MoSe2/Ga2Se3 heterobilayer with polar α-In2Se3-type Ga2Se3, 2×2 on √3×√3 cells, rotated by 30°, the polar layer strained to fit, as the polar layer's dipole switches from away from MoSe2 to toward it by rev-vdW-DF2 (remark: not checked against measurements) -> area-normalized energy change 1.19 meV/Å^2, change in electrostatic potential difference (top vacuum minus bottom vacuum) 2.067 V, atom-averaged electrostatic potential shift, MoSe2 minus polar layer 0.975 V
HfSe2 monolayer on a polar single-layer CuInP2Se6 substrate, √3×√3 on 1×1 cells, rotated by 30°, the polar layer strained to fit, as the polar layer's dipole switches from away from HfSe2 to toward it by optB86b-vdW (remark: not checked against measurements) -> area-normalized energy change -0.55 meV/Å^2, change in electrostatic potential difference (top vacuum minus bottom vacuum) 0.581 V, change in the conduction band discontinuity ΔEc (HfSe2 minus polar layer) -0.296 eV, atom-averaged electrostatic potential shift, HfSe2 minus polar layer 0.268 V
WS2/Ga2S3 heterobilayer with polar α-In2Se3-type Ga2S3, 2×2 on √3×√3 cells, rotated by 30°, the polar layer strained to fit, as the polar layer's dipole switches from away from WS2 to toward it by rev-vdW-DF2 (remark: not checked against measurements) -> area-normalized energy change 0.76 meV/Å^2, change in electrostatic potential difference (top vacuum minus bottom vacuum) 2.645 V, change in the valence band discontinuity ΔEv (WS2 minus polar layer) -1.285 eV, change in the conduction band discontinuity ΔEc (WS2 minus polar layer) -1.270 eV, atom-averaged electrostatic potential shift, WS2 minus polar layer 1.276 V
InSe/Al2Te3 heterobilayer with polar α-In2Se3-type Al2Te3, 1×1 on 1×1 cells, the polar layer strained to fit, as the polar layer's dipole switches from away from InSe to toward it by optB86b-vdW (remark: not checked against measurements; rough, as the gap is nearly or fully closed) -> area-normalized energy change 0.38 meV/Å^2, change in electrostatic potential difference (top vacuum minus bottom vacuum) 2.360 V, change in the conduction band discontinuity ΔEc (InSe minus polar layer) -1.122 eV, atom-averaged electrostatic potential shift, InSe minus polar layer 1.088 V
BN/In2Te3 heterobilayer with polar α-In2Se3-type In2Te3, √3×√3 on 1×1 cells, rotated by 30°, the polar layer strained to fit, as the polar layer's dipole switches from away from BN to toward it by HSE06-D3(BJ) on r2SCAN+rVV10 geometries (remark: not checked against measurements) -> area-normalized energy change 0.34 meV/Å^2, change in electrostatic potential difference (top vacuum minus bottom vacuum) 2.038 V
monolayer H-MoTe2 on a polar monolayer of α-In2Se3, 2×2 on √3×√3 cells, rotated by 30°, the polar layer strained to fit, as the polar layer's dipole switches from away from H-MoTe2 to toward it by rev-vdW-DF2 (remark: not checked against measurements; rough, as the gap is nearly or fully closed) -> area-normalized energy change 1.83 meV/Å^2, change in the mean electrostatic potential at H-MoTe2's atoms relative to the polar layer's 0.773 V
ZrSe2/Ga2Se3 heterobilayer with polar α-In2Se3-type Ga2Se3, 1×1 on 1×1 cells, the polar layer strained to fit, as the polar layer's dipole switches from away from ZrSe2 to toward it by r2SCAN+rVV10 (remark: not checked against measurements; rough, as the gap is nearly or fully closed) -> area-normalized energy change 0.75 meV/Å^2, change in the conduction band discontinuity ΔEc (ZrSe2 minus polar layer) -1.188 eV, atom-averaged electrostatic potential shift, ZrSe2 minus polar layer 1.185 V